{"compound": "monoclinic ZrO2", "space_group": "P21/c", "system": "Ge on Zr's site next to La on Zr's site, charge 0, spin 1/2, about C1 symmetry, nucleus: Zr with 7 O at 2.06 to 2.21 Å, 2.18 Å from the atom with the most spin", "method": "PBEsol on HSE06 geometries", "remark": "a lower, rearranged state exists; the isotropic part lacks core polarization", "axial ⁹¹Zr hyperfine coupling b (A∥ = a + 2b) [MHz]": 0.27}